Computed values

O-covered Rh(111) (1.0 O atoms per nm² on the terrace), etch step *Rh + *O → RhO(g) (the Rh is an adatom, and takes O from the terrace), in-plane supercell area: 0.99 nm2 by r2SCAN+rVV10 (remark: r2SCAN+rVV10's magnetism here may be an artefact) => Rh-O separation at the saddle point (bond formed in the reaction) 2.32 Å, Rh-O distance at the transition state, a bond that the reaction breaks, shorter of two 2.01 Å, r‡(Rh-O), longer of two cleaved bonds 2.25 Å, lower bound on the imaginary frequency of the transition state 166 cm^-1